{"formula": "cubic Mg7Ga", "sg": "#225", "xc": "DFT (LDA)", "mean density of states in a window of roughly ±0.2 eV centred on EF [states/eV per atom]": 0.410}
{"formula": "monoclinic HfTi5Mo2Ga4", "sg": "#12", "case": "(001) biaxial strain, ε = +0.8%", "xc": "DFT (PBEsol)", "lowest zone-center optical phonon frequency (negative if imaginary) [cm^-1]": 83.76}